First-principles data

Task: estimate the DFT (r2SCAN) result for a Zn atom (with a share of the trapped electrons; neighbours O at 1.97, 2.03 and 2.12 Å; nearest metal Zn at 2.53 Å; 1.76 Å from the defect) at an O vacancy holding one H (charge -1; as H on metal; the missing O was bonded to 1 In, 1 Ga and 2 Zn; nearest metals Zn at 1.6 Å, Zn at 1.8 Å, Ga at 2.2 Å, In at 2.3 Å and Zn at 2.6 Å) in amorphous multicomponent oxide with In, Ga and Zn cations in a mole ratio of 1:3:6 (remark: such values missed their lab check; a learned potential made the glass; it may ionize in a larger cell; metals trap two of the electrons, and in HSE06 such forms are almost never as stable as charge +1; the sign means little, as η is near 1).
Answer: quadrupole coupling C_Q of ⁶⁷Zn 20.1 MHz and field-gradient asymmetry η 0.96

Q: What does r²SCAN with semicore states give for a Zn atom (bonded to 5 O at 1.93 to 2.34 Å) in non-crystalline In-Zn oxide of metal composition In:Zn = 2:1 (melt-quench model no. 6, without defects) (remark: such values missed their lab check; a learned potential made the glass)?
A: The quadrupole coupling C_Q of ⁶⁷Zn is -19.9 MHz.

Q: What does DFT (r2SCAN) give for a Zn atom (bonded to 4 O; 3.66 Å from the defect) at an O vacancy holding one H (charge -1; as H on metal; the missing O was bonded to 1 In and 3 Zn; nearest metals Zn at 1.5 Å, Zn at 1.9 Å, In at 2.2 Å, Zn at 2.7 Å and Zn at 2.9 Å) in non-crystalline In-Zn oxide of metal composition In:Zn = 1:3 (remark: such values missed their lab check; a learned potential made the glass; it may ionize in a larger cell; metals trap two of the electrons, and in HSE06 such forms are almost never as stable as charge +1)?
A: The quadrupole coupling C_Q of ⁶⁷Zn is 22.9 MHz and the field-gradient asymmetry η is 0.46.

Task: estimate the LAK on r²SCAN geometries result for a Zn atom (with a share of the trapped electrons; neighbours O at 2.00, 2.00 and 2.09 Å; nearest metal Zn at 2.43 Å; 2.25 Å from the defect) at interstitial H (charge -1; as a hydroxyl; nearest metals Zn at 2.2 Å, Zn at 2.4 Å, Zn at 2.4 Å, Zn at 2.4 Å and Zn at 2.8 Å) in amorphous Ga-Zn oxide (Ga:Zn = 1:5) (remark: such values missed their lab check; a learned potential made the glass; it may ionize in a larger cell; metals trap two of the electrons, and in HSE06 such forms are almost never as stable as charge +1; includes a lasting rearrangement of the glass).
Answer: quadrupole coupling C_Q of ⁶⁷Zn 16.6 MHz and field-gradient asymmetry η 0.45

Q: What does LAK on r²SCAN geometries give for a Zn atom (with a share of the trapped electrons; neighbours O at 1.94, 2.00 and 2.09 Å; nearest metal Ga at 2.40 Å; 4.02 Å from the defect) at interstitial H (charge -1; as a hydroxyl; nearest metals Zn at 2.2 Å, Zn at 2.4 Å, Zn at 2.5 Å, Zn at 2.6 Å and Zn at 2.7 Å) in non-crystalline Ga-Zn oxide of metal composition Ga:Zn = 1:2 (remark: such values missed their lab check; a learned potential made the glass; metals trap two of the electrons, and in HSE06 such forms are almost never as stable as charge +1; includes a lasting rearrangement of the glass)?
A: The quadrupole coupling C_Q of ⁶⁷Zn is -19.8 MHz and the field-gradient asymmetry η is 0.27.

Q: What does r²SCAN with semicore states give for a Zn atom (bonded to 4 O at 1.94 to 2.05 Å) in non-crystalline In-Zn oxide of metal composition In:Zn = 1:5 (melt-quench model no. 4, without defects) (remark: such values missed their lab check; a learned potential made the glass)?
A: The quadrupole coupling C_Q of ⁶⁷Zn is 15.7 MHz.

Q: What does LAK on r²SCAN geometries give for a Zn atom (bonded to 4 O; 3.74 Å from the defect) at an O vacancy holding one H (charge -1; as H on metal; the missing O was bonded to 3 Ga; nearest metals Ga at 1.6 Å, Ga at 1.7 Å, Ga at 2.1 Å, Ga at 3.2 Å and Ga at 3.6 Å) in amorphous Ga-Zn oxide (Ga:Zn = 5:1) (remark: such values missed their lab check; a learned potential made the glass; metals trap two of the electrons; the sign means little, as η is near 1)?
A: The quadrupole coupling C_Q of ⁶⁷Zn is 18.0 MHz.

Task: estimate the HSE06 on r²SCAN geometries result for a Zn atom (bonded to 6 O; 3.74 Å from the defect) at an O vacancy with one H 2.3 Å away (charge -1; as H on metal; the missing O was bonded to 1 In and 3 Zn; the metals nearest to the vacant site are In at 1.9 Å, Zn at 2.0 Å, Zn at 2.2 Å, Zn at 2.2 Å and In at 3.0 Å) in amorphous In-Zn oxide (In:Zn = 1:1) (remark: such values missed their lab check; a learned potential made the glass; it may ionize in a larger cell; metals trap two of the electrons, and in HSE06 such forms are almost never as stable as charge +1).
Answer: quadrupole coupling C_Q of ⁶⁷Zn 10.8 MHz

Task: estimate the LAK on r²SCAN geometries result for a Zn atom (bonded to 4 O at 1.94 to 2.08 Å) in non-crystalline Ga-Zn oxide of metal composition Ga:Zn = 1:1 (melt-quench model no. 3, without defects) (remark: such values missed their lab check; a learned potential made the glass).
Answer: quadrupole coupling C_Q of ⁶⁷Zn 13.3 MHz

Task: estimate the DFT (r2SCAN) result for a Zn atom (bonded to 4 O; 3.30 Å from the defect) at interstitial H (charge +1; as a hydroxyl; nearest metals Zn at 2.4 Å, Zn at 2.5 Å, Zn at 2.6 Å, In at 2.7 Å and Zn at 3.0 Å) in non-crystalline In-Zn oxide of metal composition In:Zn = 1:2 (remark: such values missed their lab check; a learned potential made the glass; the sign means little, as η is near 1).
Answer: quadrupole coupling C_Q of ⁶⁷Zn -17.3 MHz and field-gradient asymmetry η 0.96

Q: What does DFT (r2SCAN) give for a Zn atom (neighbours O at 1.86, 1.98 and 2.02 Å; H at 1.63 Å; nearest metal Ga at 2.90 Å; 1.63 Å from the defect) at interstitial H (charge -1; as H on metal; nearest metals Zn at 1.6 Å, In at 1.9 Å, Ga at 2.5 Å, Ga at 3.0 Å and Ga at 3.4 Å) in amorphous multicomponent oxide with In, Ga and Zn cations in a mole ratio of 1:1:2 (remark: such values missed their lab check; a learned potential made the glass; usually not the lowest form at this charge; includes a lasting rearrangement of the glass; the sign means little, as η is near 1)?
A: The quadrupole coupling C_Q of ⁶⁷Zn is 18.0 MHz and the field-gradient asymmetry η is 0.90.

Task: estimate the LAK on r²SCAN geometries result for a Zn atom (bonded to 5 O; 2.15 Å from the defect) at an O vacancy with two H 3.6 and 3.9 Å away (charge +2; as one H on metal and a hydroxyl; the missing O was bonded to 1 In and 3 Zn; the metals nearest to the vacant site are Zn at 1.7 Å, Zn at 2.2 Å, Zn at 2.2 Å, In at 2.5 Å and Zn at 3.0 Å) in amorphous multicomponent oxide with In, Ga and Zn cations in a mole ratio of 2:1:3 (remark: such values missed their lab check; a learned potential made the glass).
Answer: quadrupole coupling C_Q of ⁶⁷Zn -24.4 MHz

Q: What does DFT (r2SCAN) give for a Zn atom (bonded to 5 O; 2.53 Å from the defect) at interstitial H (charge +1; as a hydroxyl; nearest metals Zn at 2.5 Å, Zn at 2.6 Å, In at 2.8 Å, In at 2.8 Å and In at 3.2 Å) in amorphous multicomponent oxide with In, Ga and Zn cations in a mole ratio of 2:1:2 (remark: such values missed their lab check; a learned potential made the glass; includes a lasting rearrangement of the glass)?
A: The quadrupole coupling C_Q of ⁶⁷Zn is -12.9 MHz and the field-gradient asymmetry η is 0.84.